{"formula": "NaInSTe", "sg": "No. 9", "xc": "HSE06", "calculated smallest direct gap [eV]": 2.396}
{"formula": "Mg3GeO", "sg": "No. 74", "xc": "PBEsol", "calculated band gap [eV]": 0.00}
{"formula": "Li2CdF6", "sg": "No. 225", "xc": "PBEsol", "remark": "without LO-TO splitting", "top optical phonon [cm-1]": 518}
{"formula": "BeHg3S4", "sg": "No. 121", "case": "+0.5% (001) biaxial strain", "xc": "HISS", "remark": "without LO-TO splitting", "top optical phonon [cm-1]": 497}
{"formula": "Cu2InAlS3Se", "sg": "No. 1", "xc": "HSE06", "calculated band gap [eV]": 1.93}
{"formula": "In2S2BrI", "sg": "No. 8", "xc": "HSE06+D3", "calculated smallest direct gap [eV]": 2.636}
{"formula": "In3AlAs4", "sg": "No. 160", "xc": "HISS", "calculated band gap [eV]": 1.27}
{"formula": "TiTaW2Mo4", "sg": "No. 123", "xc": "AM05", "volume [Å³/atom]": 15.5}